Formula, Case, Functional, Remark, Activation barrier (from the adsorbed state) [eV], Transition-state energy (relative to the separated reactants) [eV]
β-Si₃N₄(0001) with surface group densities of 6.0 nm⁻² (OH) and 6.0 nm⁻² (NH), "reaction Mo(cht)(CO)3 → Mo(cht)(CO)2* + CO (Mo(cht)(CO)3 = tricarbonyl(cycloheptatriene)molybdenum), surface cell area 1.50 nm²", optB88-vdW//r²SCAN+rVV10, r2SCAN+rVV10 missed its lab check on barriers; a higher saddle may lie on the way; the slab has a lower form, 1.48, 0.58